Relaxed structures from a DFT study of interstitial F at the coincidence interface of C54 TiSi2(001) with N-terminated wurtzite AlN(000-1)

They can include metastable forms and reference structures, such as a clean host or a free molecule. Learned potentials proposed many of the starting structures, and made any amorphous part.

A periodic cell (Al36FN36Si54Ti27), relaxed in r2SCAN with the first 30 atoms held:
154
Lattice="9.5153 0 0 4.7153 8.2648 0 1.3035 1.5472 25.1302" pbc="T T T"
N 5.257 5.02 20.749
N 11.582 5.033 20.733
N 3.676 2.253 20.753
N 8.428 5.037 20.828
N 9.986 7.765 20.846
N 6.824 7.767 20.883
N 6.841 2.275 20.965
N 10.032 2.282 20.958
N 13.161 7.754 20.977
Al 5.184 3.232 21.401
Al 11.701 3.245 21.384
Al 13.188 5.826 21.388
Al 6.824 5.908 21.403
Al 10.04 5.924 21.361
Al 8.422 8.72 21.412
Al 8.44 3.239 21.493
Al 11.546 8.679 21.51
Al 14.779 8.69 21.547
Si 3.765 4.089 23.588
Si 6.241 5.48 23.874
Si 10.752 5.456 23.879
Si 8.463 9.466 23.87
Ti 6.246 2.646 23.952
Ti 10.914 2.659 24.007
Si 8.569 3.918 23.984
Ti 8.534 6.824 24.014
Ti 13.298 6.858 23.999
Si 6.066 8.249 24.015
Si 11.073 8.272 23.987
Si 13.356 9.537 24.123
Ti 10.843 3.213 0.843
Si 1.399 0.484 0.947
Si 3.644 1.826 0.882
Ti 6.08 3.227 0.943
Si 3.739 4.612 0.937
Ti 8.43 7.347 0.934
Si 6.101 0.476 0.983
Si 8.449 1.825 0.995
Si 8.499 4.613 0.956
Si 6.018 5.965 0.974
Si 10.794 5.953 0.984
Ti 13.203 7.347 1.084
Si 3.738 0.51 3.064
Si 8.489 0.508 3.131
Si 6.041 1.84 3.081
Si 1.278 1.85 3.067
Ti 3.692 3.215 3.063
Ti 8.443 3.238 3.106
Si 6.097 4.621 3.098
Si 10.858 4.587 3.064
Si 3.651 5.925 3.127
Si 8.401 5.975 3.09
Ti 6.042 7.369 3.098
Ti 10.813 7.353 3.097
Ti 2.525 1.201 5.222
Ti 7.27 1.212 5.212
Si 4.929 2.597 5.186
Si 9.687 2.573 5.23
Si 2.469 3.915 5.197
Si 7.228 3.936 5.232
Ti 4.882 5.316 5.236
Ti 9.637 5.302 5.209
Si 7.283 6.715 5.218
Si 12.036 6.712 5.205
Si 4.836 8.072 5.228
Si 9.587 8.052 5.188
Ti 4.819 1.195 7.284
Si 4.824 3.881 7.346
Ti 12.039 5.335 7.318
Si 9.617 6.711 7.328
Si 4.9 6.756 7.343
Si 11.97 8.079 7.295
Ti 9.639 1.175 7.386
Si 2.528 2.636 7.388
Si 7.256 2.582 7.37
Si 9.63 3.936 7.372
Ti 7.23 5.346 7.372
Si 7.185 8.047 7.355
Si 6.042 0.595 9.288
Si 10.832 6.027 9.347
Si 8.488 4.674 9.442
Si 3.956 4.995 9.409
Si 3.481 1.633 9.467
Si 8.355 1.852 9.472
Ti 13.192 7.483 9.489
Ti 10.738 3.221 9.619
Ti 6.1 3.394 9.569
Si 6.088 6.176 9.564
Ti 8.431 7.358 9.573
Si 6.014 8.709 9.619
Si 3.572 3.396 10.982
Ti 8.354 3.209 11.549
Ti 11.682 8.799 11.52
Si 9.513 0.728 11.612
Si 7.27 5.563 11.597
Ti 9.846 5.746 11.581
Si 12.543 6.058 11.621
F 10.313 3.754 11.671
Si 9.062 8.634 11.719
Si 5.506 2.59 11.918
N 3.646 5.894 13.378
N 6.801 5.905 13.374
N 8.455 8.649 13.449
N 5.252 8.671 13.36
N 5.328 3.091 13.624
N 8.442 3.138 13.623
N 9.993 5.884 13.614
N 11.637 8.637 13.631
Al 6.832 7.75 13.933
N 2.124 3.129 13.957
Al 5.236 4.975 13.982
Al 13.206 7.73 14.043
Al 3.677 2.214 14.128
Al 10.046 2.245 14.097
Al 8.414 4.957 14.074
Al 11.586 4.95 14.097
Al 10.065 7.71 14.087
Al 6.943 2.176 14.171
N 5.253 4.992 15.896
N 13.214 7.731 15.941
N 6.828 7.751 15.864
N 3.755 2.18 16.019
N 6.88 2.217 16.04
N 9.979 2.18 16.005
N 8.403 4.988 15.975
N 11.616 5.054 16.002
N 10.009 7.749 15.981
Al 2.102 3.14 16.326
Al 5.298 3.143 16.508
Al 8.448 3.144 16.548
Al 3.683 5.925 16.511
Al 6.832 5.927 16.478
Al 10.004 5.92 16.491
Al 8.421 8.637 16.515
Al 11.611 8.648 16.53
Al 5.25 8.653 16.541
N 11.603 3.158 18.328
N 5.293 3.17 18.4
N 6.84 5.941 18.373
N 9.998 5.929 18.384
N 13.2 5.943 18.396
N 8.403 8.649 18.404
N 8.446 3.165 18.461
N 11.606 8.67 18.453
N 14.758 8.668 18.455
Al 11.596 4.992 18.845
Al 3.673 2.249 18.864
Al 5.265 5.008 18.896
Al 8.427 5.015 18.928
Al 9.998 7.751 18.944
Al 6.86 2.251 18.996
Al 10.053 2.259 18.977
Al 13.182 7.749 19.023
Al 6.829 7.755 18.984

A periodic cell (Al36N36Si54Ti27), relaxed in r2SCAN with the first 30 atoms held:
153
Lattice="9.5153 0 0 4.7153 8.2648 0 1.3035 1.5472 25.1302" pbc="T T T"
N 5.257 5.02 20.749
N 11.582 5.033 20.733
N 3.676 2.253 20.753
N 8.428 5.037 20.828
N 9.986 7.765 20.846
N 6.824 7.767 20.883
N 6.841 2.275 20.965
N 10.032 2.282 20.958
N 13.161 7.754 20.977
Al 5.184 3.232 21.401
Al 11.701 3.245 21.384
Al 13.188 5.826 21.388
Al 6.824 5.908 21.403
Al 10.04 5.924 21.361
Al 8.422 8.72 21.412
Al 8.44 3.239 21.493
Al 11.546 8.679 21.51
Al 14.779 8.69 21.547
Si 3.765 4.089 23.588
Si 6.241 5.48 23.874
Si 10.752 5.456 23.879
Si 8.463 9.466 23.87
Ti 6.246 2.646 23.952
Ti 10.914 2.659 24.007
Si 8.569 3.918 23.984
Ti 8.534 6.824 24.014
Ti 13.298 6.858 23.999
Si 6.066 8.249 24.015
Si 11.073 8.272 23.987
Si 13.356 9.537 24.123
Ti 10.84 3.205 0.844
Si 3.641 1.817 0.884
Ti 6.075 3.217 0.945
Si 3.735 4.604 0.938
Ti 8.426 7.338 0.936
Si 1.395 0.475 0.95
Si 6.098 0.467 0.986
Si 8.445 1.816 0.996
Si 8.495 4.605 0.959
Si 10.79 5.945 0.985
Si 6.013 5.955 0.977
Ti 13.199 7.339 1.085
Si 3.734 0.497 3.069
Si 8.484 0.497 3.135
Si 1.275 1.84 3.068
Si 6.038 1.828 3.086
Ti 3.69 3.203 3.067
Ti 8.438 3.227 3.11
Si 6.094 4.608 3.102
Si 10.854 4.576 3.065
Si 3.646 5.914 3.128
Si 8.395 5.964 3.095
Ti 10.807 7.342 3.101
Ti 6.038 7.357 3.103
Ti 2.517 1.179 5.224
Ti 7.263 1.191 5.221
Si 4.922 2.573 5.194
Si 9.678 2.553 5.231
Si 2.463 3.894 5.195
Si 7.219 3.923 5.239
Ti 4.872 5.296 5.237
Ti 9.631 5.282 5.212
Si 7.275 6.689 5.229
Si 12.029 6.699 5.205
Si 9.576 8.032 5.197
Si 4.828 8.053 5.233
Ti 4.817 1.173 7.307
Si 4.814 3.861 7.346
Ti 12.036 5.31 7.303
Si 4.889 6.737 7.35
Si 9.623 6.687 7.331
Si 11.961 8.05 7.312
Ti 9.634 1.16 7.388
Si 2.514 2.612 7.388
Si 7.249 2.566 7.373
Si 9.616 3.918 7.378
Ti 7.231 5.322 7.396
Si 7.182 8.027 7.359
Si 10.824 5.904 9.342
Si 10.759 8.834 9.316
Si 3.946 4.954 9.401
Si 3.484 1.626 9.504
Si 8.326 1.84 9.473
Si 8.552 4.633 9.511
Ti 8.41 7.321 9.546
Ti 13.173 7.466 9.522
Ti 10.737 3.125 9.585
Ti 6.099 3.385 9.554
Si 6.059 6.15 9.575
Si 6.03 8.668 9.578
Si 3.404 3.444 11.057
Ti 11.72 8.889 11.539
Si 9.597 0.868 11.597
Ti 8.323 3.173 11.602
Si 7.282 5.575 11.581
Ti 9.855 5.879 11.601
Si 12.544 6.018 11.631
Si 9.076 8.619 11.703
Si 5.419 2.616 11.888
N 3.656 5.912 13.388
N 6.809 5.916 13.367
N 5.273 8.694 13.359
N 8.46 8.66 13.443
N 5.317 3.107 13.61
N 8.454 3.154 13.617
N 10.011 5.902 13.612
N 11.653 8.661 13.621
N 2.119 3.155 13.806
Al 6.84 7.762 13.925
Al 5.242 4.991 13.976
Al 13.226 7.753 14.025
Al 3.657 2.233 14.103
Al 10.068 2.259 14.072
Al 8.423 4.98 14.052
Al 11.598 4.958 14.081
Al 10.076 7.738 14.078
Al 6.931 2.198 14.158
N 5.259 5.003 15.89
N 13.22 7.744 15.931
N 6.833 7.759 15.86
N 3.732 2.204 15.997
N 6.881 2.233 16.026
N 10.002 2.203 15.987
N 8.411 4.999 15.959
N 11.621 5.043 15.99
N 10.017 7.763 15.971
Al 2.1 3.153 16.394
Al 5.293 3.156 16.497
Al 8.455 3.157 16.534
Al 3.688 5.935 16.5
Al 6.839 5.936 16.472
Al 10.01 5.929 16.479
Al 5.258 8.667 16.529
Al 8.421 8.651 16.502
Al 11.619 8.661 16.522
N 11.604 3.165 18.347
N 5.291 3.174 18.39
N 8.449 3.171 18.45
N 6.843 5.945 18.368
N 10.002 5.936 18.375
N 13.201 5.949 18.387
N 8.406 8.658 18.394
N 11.609 8.678 18.446
N 14.761 8.677 18.447
Al 3.68 2.251 18.873
Al 5.267 5.014 18.894
Al 8.43 5.021 18.927
Al 11.598 5.006 18.852
Al 10.001 7.757 18.941
Al 6.861 2.257 18.994
Al 10.049 2.261 18.987
Al 6.832 7.76 18.981
Al 13.185 7.756 19.021

A periodic cell (Al36FN36Si54Ti27), relaxed in r2SCAN with the first 30 atoms held:
154
Lattice="9.5153 0 0 4.7153 8.2648 0 1.3035 1.5472 25.1302" pbc="T T T"
N 5.257 5.02 20.749
N 11.582 5.033 20.733
N 3.676 2.253 20.753
N 8.428 5.037 20.828
N 9.986 7.765 20.846
N 6.824 7.767 20.883
N 6.841 2.275 20.965
N 10.032 2.282 20.958
N 13.161 7.754 20.977
Al 5.184 3.232 21.401
Al 11.701 3.245 21.384
Al 13.188 5.826 21.388
Al 6.824 5.908 21.403
Al 10.04 5.924 21.361
Al 8.422 8.72 21.412
Al 8.44 3.239 21.493
Al 11.546 8.679 21.51
Al 14.779 8.69 21.547
Si 3.765 4.089 23.588
Si 6.241 5.48 23.874
Si 10.752 5.456 23.879
Si 8.463 9.466 23.87
Ti 6.246 2.646 23.952
Ti 10.914 2.659 24.007
Si 8.569 3.918 23.984
Ti 8.534 6.824 24.014
Ti 13.298 6.858 23.999
Si 6.066 8.249 24.015
Si 11.073 8.272 23.987
Si 13.356 9.537 24.123
Ti 10.832 3.194 0.843
Si 3.634 1.805 0.886
Ti 6.067 3.205 0.946
Si 3.726 4.594 0.942
Ti 8.417 7.327 0.936
Si 1.386 0.465 0.952
Si 6.091 0.456 0.99
Si 8.437 1.802 0.997
Si 8.486 4.595 0.96
Si 6.005 5.943 0.977
Si 10.782 5.933 0.986
Ti 13.191 7.326 1.087
Si 3.716 0.485 3.071
Si 8.469 0.481 3.139
Si 1.259 1.825 3.069
Si 6.018 1.817 3.09
Ti 3.672 3.191 3.071
Ti 8.422 3.214 3.109
Si 6.074 4.597 3.102
Si 10.841 4.562 3.07
Si 3.629 5.901 3.133
Si 8.376 5.954 3.093
Ti 6.019 7.345 3.103
Ti 10.791 7.328 3.106
Ti 2.49 1.165 5.23
Ti 7.242 1.166 5.221
Si 9.655 2.533 5.233
Si 4.898 2.561 5.208
Si 2.437 3.87 5.213
Si 7.199 3.897 5.232
Ti 4.852 5.276 5.244
Ti 9.605 5.266 5.209
Si 7.251 6.683 5.224
Si 12.004 6.668 5.219
Si 4.804 8.026 5.24
Si 9.557 8.024 5.197
Ti 4.783 1.16 7.313
Ti 12.013 5.277 7.336
Si 9.562 6.673 7.319
Si 11.943 8.028 7.316
Ti 9.602 1.137 7.386
Si 7.224 2.539 7.365
Si 2.504 2.585 7.422
Si 4.78 3.849 7.37
Si 9.602 3.893 7.372
Ti 7.186 5.307 7.364
Si 4.849 6.697 7.375
Si 7.144 8.022 7.367
Si 10.776 5.966 9.322
Si 10.71 8.781 9.309
Si 8.442 4.664 9.42
Si 8.306 1.797 9.465
Ti 6.082 3.319 9.544
Ti 13.139 7.393 9.536
Si 3.541 1.778 9.614
Ti 10.698 3.176 9.648
Si 3.832 4.751 9.555
Si 6.006 6.098 9.554
Ti 8.363 7.363 9.553
Si 6.006 8.669 9.583
Ti 8.266 3.212 11.511
Ti 11.653 8.839 11.534
Si 9.501 0.745 11.561
Si 7.249 5.596 11.577
Ti 9.816 5.854 11.552
Si 12.533 5.959 11.649
Si 2.946 3.366 11.675
F 10.149 3.833 11.655
Si 9.055 8.639 11.719
Si 5.244 2.671 11.841
N 5.268 8.702 13.338
N 3.673 5.933 13.418
N 6.799 5.924 13.375
N 2.244 3.157 13.453
N 8.452 8.649 13.476
N 5.336 3.112 13.62
N 8.452 3.16 13.607
N 9.998 5.895 13.627
N 11.642 8.663 13.622
Al 6.831 7.758 13.925
Al 10.078 2.275 13.979
Al 5.252 4.994 13.986
Al 8.411 4.98 14.049
Al 11.604 4.995 14.04
Al 13.221 7.768 14.022
Al 3.732 2.197 14.117
Al 6.942 2.205 14.135
Al 10.073 7.724 14.067
N 10.071 2.237 15.904
N 5.266 5.003 15.898
N 11.63 4.99 15.943
N 6.832 7.759 15.86
N 13.224 7.754 15.929
N 3.706 2.223 15.985
N 6.891 2.232 16.017
N 8.407 5.002 15.959
N 10.021 7.763 15.971
Al 2.111 3.155 16.493
Al 5.305 3.161 16.49
Al 8.472 3.161 16.499
Al 3.693 5.932 16.482
Al 6.841 5.937 16.476
Al 10.011 5.92 16.455
Al 8.42 8.645 16.496
Al 5.27 8.681 16.505
Al 11.619 8.665 16.515
N 5.293 3.171 18.383
N 8.463 3.165 18.426
N 11.608 3.165 18.38
N 6.846 5.947 18.37
N 10.012 5.932 18.357
N 13.197 5.948 18.372
N 8.409 8.662 18.386
N 11.611 8.679 18.441
N 14.764 8.691 18.427
Al 3.693 2.245 18.889
Al 5.268 5.014 18.893
Al 8.436 5.018 18.922
Al 11.6 5.017 18.869
Al 10.006 7.756 18.938
Al 6.87 2.257 18.989
Al 10.043 2.259 19.009
Al 6.832 7.764 18.98
Al 13.187 7.76 19.015

A periodic cell (Al36FN36Si54Ti27), relaxed in r2SCAN with the first 30 atoms held:
154
Lattice="9.5153 0 0 4.7153 8.2648 0 1.3035 1.5472 25.1302" pbc="T T T"
N 5.257 5.02 20.749
N 11.582 5.033 20.733
N 3.676 2.253 20.753
N 8.428 5.037 20.828
N 9.986 7.765 20.846
N 6.824 7.767 20.883
N 6.841 2.275 20.965
N 10.032 2.282 20.958
N 13.161 7.754 20.977
Al 5.184 3.232 21.401
Al 11.701 3.245 21.384
Al 13.188 5.826 21.388
Al 6.824 5.908 21.403
Al 10.04 5.924 21.361
Al 8.422 8.72 21.412
Al 8.44 3.239 21.493
Al 11.546 8.679 21.51
Al 14.779 8.69 21.547
Si 3.765 4.089 23.588
Si 6.241 5.48 23.874
Si 10.752 5.456 23.879
Si 8.463 9.466 23.87
Ti 6.246 2.646 23.952
Ti 10.914 2.659 24.007
Si 8.569 3.918 23.984
Ti 8.534 6.824 24.014
Ti 13.298 6.858 23.999
Si 6.066 8.249 24.015
Si 11.073 8.272 23.987
Si 13.356 9.537 24.123
Ti 10.819 3.157 0.835
Si 1.375 0.426 0.947
Si 3.623 1.77 0.882
Ti 6.053 3.164 0.946
Si 3.712 4.554 0.94
Ti 8.402 7.289 0.931
Si 6.077 0.416 0.993
Si 8.424 1.76 0.996
Si 8.47 4.552 0.955
Si 5.993 5.902 0.976
Si 10.769 5.896 0.983
Ti 13.177 7.286 1.087
Si 3.713 0.435 3.06
Si 8.465 0.431 3.145
Si 1.249 1.779 3.055
Si 6.012 1.768 3.095
Ti 3.672 3.14 3.07
Ti 8.415 3.167 3.105
Si 6.069 4.544 3.103
Si 10.843 4.508 3.058
Si 3.622 5.852 3.134
Si 8.373 5.908 3.08
Ti 6.011 7.296 3.096
Ti 10.789 7.277 3.108
Ti 2.468 1.078 5.201
Ti 7.227 1.077 5.228
Si 9.636 2.448 5.223
Si 4.875 2.478 5.228
Si 2.424 3.791 5.205
Si 7.183 3.814 5.23
Ti 4.835 5.197 5.243
Ti 9.592 5.18 5.179
Si 7.231 6.592 5.208
Si 11.992 6.586 5.234
Si 4.79 7.936 5.247
Si 9.532 7.953 5.189
Ti 4.787 1.061 7.348
Si 9.579 3.816 7.343
Si 9.601 6.566 7.257
Si 7.131 7.934 7.304
Ti 9.604 1.055 7.384
Si 7.213 2.436 7.362
Si 2.506 2.483 7.374
Si 4.757 3.775 7.37
Ti 7.182 5.221 7.368
Ti 12.013 5.168 7.351
Si 4.819 6.591 7.404
Si 11.935 7.947 7.356
Si 10.773 5.855 9.318
Ti 8.389 7.217 9.364
Si 10.696 8.652 9.406
Si 8.295 1.735 9.471
Ti 10.673 3.032 9.537
Ti 6.053 3.209 9.491
Si 8.45 4.563 9.464
Si 6.041 8.529 9.535
Si 3.5 1.708 9.639
Si 6.007 6.001 9.584
Ti 13.105 7.295 9.58
Si 3.674 4.368 9.73
Ti 9.786 5.733 11.491
F 8.376 7.297 11.467
Ti 7.018 0.726 11.583
Si 9.629 0.825 11.554
Ti 8.474 3.169 11.588
Si 7.007 5.209 11.631
Si 4.451 0.788 11.678
Si 12.55 5.901 11.677
Si 11.386 3.74 11.778
Si 5.757 2.907 11.899
N 6.781 5.919 13.36
N 3.632 5.953 13.436
N 5.307 8.714 13.355
N 8.489 8.819 13.416
N 2.131 3.245 13.508
N 5.298 3.237 13.608
N 9.951 6.018 13.618
N 11.665 8.688 13.634
N 8.518 3.186 13.683
Al 6.886 7.796 13.876
Al 8.425 5.019 14.044
Al 5.22 5.072 14.038
Al 13.238 7.794 14.023
Al 3.699 2.329 14.071
Al 6.953 2.251 14.11
Al 10.071 2.26 14.058
Al 11.53 5.099 14.083
Al 10.056 7.827 14.068
N 6.857 7.79 15.828
N 5.254 5.056 15.93
N 13.231 7.786 15.932
N 3.692 2.293 15.952
N 6.878 2.276 15.998
N 10.074 2.25 15.956
N 8.407 5.04 15.961
N 11.606 5.047 15.969
N 10.014 7.822 15.971
Al 2.104 3.201 16.507
Al 5.298 3.202 16.489
Al 8.466 3.194 16.493
Al 6.848 5.977 16.477
Al 9.991 5.977 16.468
Al 13.195 5.974 16.505
Al 5.284 8.695 16.513
Al 8.418 8.707 16.481
Al 11.621 8.709 16.508
N 5.29 3.192 18.381
N 8.459 3.186 18.424
N 11.607 3.192 18.388
N 6.846 5.972 18.371
N 10.004 5.963 18.365
N 13.191 5.973 18.386
N 8.405 8.695 18.375
N 11.612 8.704 18.436
N 14.768 8.703 18.431
Al 3.691 2.27 18.894
Al 5.266 5.036 18.893
Al 8.432 5.037 18.924
Al 11.593 5.042 18.872
Al 10.003 7.785 18.937
Al 6.868 2.277 18.99
Al 10.041 2.276 19.005
Al 6.836 7.784 18.984
Al 13.185 7.781 19.02

A periodic cell (Al36FN36Si54Ti27), relaxed in r2SCAN with the first 30 atoms held:
154
Lattice="9.5153 0 0 4.7153 8.2648 0 1.3035 1.5472 25.1302" pbc="T T T"
N 5.257 5.02 20.749
N 11.582 5.033 20.733
N 3.676 2.253 20.753
N 8.428 5.037 20.828
N 9.986 7.765 20.846
N 6.824 7.767 20.883
N 6.841 2.275 20.965
N 10.032 2.282 20.958
N 13.161 7.754 20.977
Al 5.184 3.232 21.401
Al 11.701 3.245 21.384
Al 13.188 5.826 21.388
Al 6.824 5.908 21.403
Al 10.04 5.924 21.361
Al 8.422 8.72 21.412
Al 8.44 3.239 21.493
Al 11.546 8.679 21.51
Al 14.779 8.69 21.547
Si 3.765 4.089 23.588
Si 6.241 5.48 23.874
Si 10.752 5.456 23.879
Si 8.463 9.466 23.87
Ti 6.246 2.646 23.952
Ti 10.914 2.659 24.007
Si 8.569 3.918 23.984
Ti 8.534 6.824 24.014
Ti 13.298 6.858 23.999
Si 6.066 8.249 24.015
Si 11.073 8.272 23.987
Si 13.356 9.537 24.123
Ti 10.857 3.215 0.839
Si 1.41 0.485 0.946
Si 3.661 1.827 0.891
Ti 6.092 3.227 0.942
Si 3.751 4.612 0.936
Ti 8.441 7.349 0.937
Si 6.114 0.477 0.988
Si 8.462 1.826 0.994
Si 8.51 4.617 0.956
Si 6.029 5.964 0.979
Si 10.806 5.955 0.99
Ti 13.215 7.347 1.082
Si 3.782 0.508 3.069
Si 8.528 0.501 3.128
Si 6.072 1.843 3.088
Si 1.32 1.853 3.064
Ti 3.733 3.216 3.073
Ti 8.482 3.236 3.106
Si 6.142 4.619 3.095
Si 10.902 4.582 3.068
Si 3.691 5.926 3.128
Si 8.436 5.976 3.099
Ti 6.086 7.368 3.097
Ti 10.851 7.351 3.11
Ti 2.567 1.189 5.213
Ti 7.319 1.208 5.203
Si 4.972 2.597 5.213
Si 9.733 2.571 5.22
Si 2.52 3.91 5.225
Si 7.278 3.938 5.237
Ti 4.934 5.308 5.23
Ti 9.684 5.311 5.21
Si 7.33 6.716 5.233
Si 12.089 6.693 5.211
Si 4.887 8.062 5.225
Si 9.628 8.058 5.219
Ti 4.901 1.213 7.338
Si 4.976 6.725 7.32
Si 12.034 8.083 7.272
Ti 9.727 1.17 7.374
Si 2.64 2.603 7.359
Si 7.332 2.574 7.354
Si 4.896 3.901 7.382
Si 9.701 3.954 7.355
Ti 7.306 5.338 7.387
Ti 12.125 5.321 7.367
Si 9.701 6.703 7.352
Si 7.29 8.066 7.388
Si 10.853 8.81 9.307
Si 10.933 6.005 9.435
Ti 13.239 7.452 9.378
Si 8.468 1.842 9.475
Ti 10.867 3.201 9.487
Ti 6.238 3.372 9.539
Si 8.617 4.657 9.471
Si 6.065 6.128 9.528
Ti 8.518 7.362 9.574
Si 6.121 8.661 9.587
Si 3.711 2.009 9.676
Si 3.891 4.661 9.653
F 13.189 7.345 11.491
Ti 11.825 8.947 11.482
Si 9.896 1.159 11.628
Ti 8.427 3.208 11.605
Si 7.271 5.553 11.555
Ti 9.876 5.646 11.601
Si 12.456 5.551 11.676
Si 9.067 8.772 11.656
Si 5.515 2.627 11.772
Si 11.096 3.429 11.918
N 3.593 5.807 13.426
N 6.764 5.915 13.355
N 5.272 8.702 13.363
N 8.448 8.693 13.408
N 5.217 3.117 13.494
N 2.042 3.128 13.635
N 11.632 8.61 13.579
N 8.377 3.16 13.703
N 9.937 5.939 13.663
Al 6.832 7.752 13.908
Al 5.211 4.97 13.962
Al 13.2 7.697 13.981
Al 3.643 2.224 14.067
Al 6.856 2.171 14.079
Al 9.938 2.225 14.121
Al 8.365 4.989 14.058
Al 11.508 5.003 14.115
Al 10.04 7.748 14.078
N 6.817 7.756 15.848
N 5.238 4.986 15.882
N 13.2 7.729 15.903
N 3.659 2.232 15.951
N 6.821 2.217 15.98
N 9.997 2.209 15.998
N 8.372 5.003 15.974
N 11.579 4.992 15.994
N 9.987 7.774 15.972
Al 11.578 3.145 16.505
Al 5.258 3.151 16.488
Al 8.4 3.157 16.501
Al 3.665 5.916 16.483
Al 6.81 5.933 16.472
Al 9.965 5.929 16.473
Al 5.238 8.649 16.521
Al 8.391 8.659 16.493
Al 11.595 8.659 16.505
N 5.268 3.167 18.379
N 8.425 3.164 18.43
N 11.586 3.159 18.389
N 6.822 5.947 18.368
N 9.987 5.936 18.369
N 13.181 5.943 18.372
N 8.389 8.667 18.383
N 11.597 8.676 18.433
N 14.744 8.673 18.436
Al 3.672 2.246 18.895
Al 5.25 5.011 18.895
Al 8.412 5.017 18.923
Al 11.581 5.015 18.865
Al 9.989 7.759 18.938
Al 6.846 2.252 18.994
Al 10.017 2.253 19.001
Al 6.817 7.76 18.983
Al 13.169 7.752 19.02

A periodic cell (Al36FN36Si54Ti27), relaxed in r2SCAN with the first 30 atoms held:
154
Lattice="9.5153 0 0 4.7153 8.2648 0 1.3035 1.5472 25.1302" pbc="T T T"
N 5.257 5.02 20.749
N 11.582 5.033 20.733
N 3.676 2.253 20.753
N 8.428 5.037 20.828
N 9.986 7.765 20.846
N 6.824 7.767 20.883
N 6.841 2.275 20.965
N 10.032 2.282 20.958
N 13.161 7.754 20.977
Al 5.184 3.232 21.401
Al 11.701 3.245 21.384
Al 13.188 5.826 21.388
Al 6.824 5.908 21.403
Al 10.04 5.924 21.361
Al 8.422 8.72 21.412
Al 8.44 3.239 21.493
Al 11.546 8.679 21.51
Al 14.779 8.69 21.547
Si 3.765 4.089 23.588
Si 6.241 5.48 23.874
Si 10.752 5.456 23.879
Si 8.463 9.466 23.87
Ti 6.246 2.646 23.952
Ti 10.914 2.659 24.007
Si 8.569 3.918 23.984
Ti 8.534 6.824 24.014
Ti 13.298 6.858 23.999
Si 6.066 8.249 24.015
Si 11.073 8.272 23.987
Si 13.356 9.537 24.123
Ti 10.823 3.164 0.837
Si 1.379 0.433 0.948
Si 3.627 1.776 0.884
Ti 6.058 3.173 0.945
Si 3.717 4.561 0.94
Ti 8.407 7.297 0.932
Si 6.081 0.423 0.992
Si 8.429 1.768 0.995
Si 8.475 4.561 0.955
Si 5.997 5.911 0.976
Si 10.774 5.904 0.984
Ti 13.182 7.293 1.086
Si 3.722 0.445 3.063
Si 8.474 0.441 3.14
Si 1.258 1.789 3.057
Si 6.018 1.779 3.091
Ti 3.678 3.15 3.071
Ti 8.422 3.176 3.102
Si 10.846 4.519 3.06
Si 6.076 4.554 3.102
Si 3.631 5.861 3.132
Si 8.379 5.916 3.084
Ti 6.021 7.305 3.098
Ti 10.795 7.287 3.11
Ti 2.478 1.091 5.206
Ti 7.24 1.095 5.218
Si 4.885 2.49 5.223
Si 9.645 2.466 5.222
Si 2.435 3.811 5.206
Si 7.197 3.829 5.225
Ti 4.848 5.213 5.243
Ti 9.6 5.201 5.188
Si 7.243 6.61 5.216
Si 12.004 6.599 5.231
Si 4.8 7.953 5.243
Si 9.543 7.968 5.198
Si 7.224 2.446 7.349
Si 9.59 3.838 7.343
Si 9.605 6.592 7.281
Si 7.151 7.947 7.329
Si 11.957 7.963 7.333
Ti 4.796 1.082 7.351
Ti 9.621 1.071 7.381
Si 2.507 2.506 7.363
Si 4.761 3.787 7.361
Ti 7.187 5.229 7.365
Ti 12.02 5.192 7.355
Si 4.837 6.612 7.401
Si 10.776 5.882 9.336
Ti 8.42 7.27 9.435
Si 10.75 8.657 9.36
Si 8.313 1.746 9.465
Ti 10.684 3.05 9.534
Ti 6.054 3.184 9.468
Si 8.447 4.564 9.457
Si 6.039 8.539 9.544
Si 3.474 1.743 9.613
Si 5.998 5.984 9.578
Ti 13.113 7.307 9.57
Si 3.734 4.437 9.704
Ti 9.805 5.705 11.52
F 8.114 6.949 11.522
Si 9.619 0.831 11.559
Si 4.482 0.875 11.643
Ti 8.431 3.189 11.582
Ti 11.753 8.953 11.561
Si 7.053 5.323 11.667
Si 12.547 5.892 11.679
Si 11.396 3.716 11.781
Si 5.745 2.892 11.892
N 3.631 5.943 13.441
N 6.767 5.908 13.403
N 5.3 8.711 13.357
N 8.484 8.802 13.37
N 2.123 3.231 13.514
N 5.295 3.225 13.606
N 9.943 6.001 13.621
N 11.655 8.669 13.626
N 8.502 3.174 13.679
Al 6.881 7.795 13.876
Al 5.211 5.055 14.049
Al 13.231 7.784 14.022
Al 6.944 2.233 14.107
Al 3.695 2.311 14.059
Al 10.06 2.254 14.059
Al 8.415 5 14.06
Al 11.529 5.088 14.082
Al 10.043 7.814 14.052
N 6.854 7.788 15.829
N 3.688 2.28 15.943
N 5.247 5.045 15.937
N 13.226 7.78 15.932
N 10.066 2.245 15.956
N 6.873 2.265 15.996
N 8.403 5.03 15.97
N 11.602 5.04 15.969
N 10.006 7.815 15.961
Al 2.1 3.193 16.503
Al 5.293 3.191 16.488
Al 8.459 3.184 16.498
Al 6.843 5.971 16.477
Al 9.988 5.971 16.467
Al 13.19 5.968 16.506
Al 5.279 8.69 16.513
Al 8.414 8.7 16.483
Al 11.614 8.699 16.505
N 5.287 3.187 18.38
N 8.455 3.181 18.426
N 11.606 3.187 18.386
N 6.843 5.969 18.371
N 10.002 5.96 18.364
N 13.188 5.969 18.387
N 8.403 8.691 18.376
N 11.608 8.699 18.434
N 14.765 8.699 18.431
Al 3.689 2.266 18.894
Al 5.264 5.032 18.892
Al 8.43 5.034 18.923
Al 11.591 5.038 18.872
Al 10.001 7.781 18.938
Al 6.864 2.272 18.991
Al 10.039 2.272 19.005
Al 6.833 7.78 18.984
Al 13.182 7.777 19.02
